First-principles data

bare Co(0001), ordered monolayer of the alcohol C8H18O (R-OH → RO* + ½ H2, R = octyl), 3.81 molecules per nm², 1 per cell by optB88-vdW on rev-vdW-DF2 geometries (remark: not checked against measurements; uncertain by about 0.2 μB) -> coating-induced spin moment change of the ferromagnetic slab 0.1 μB per molecule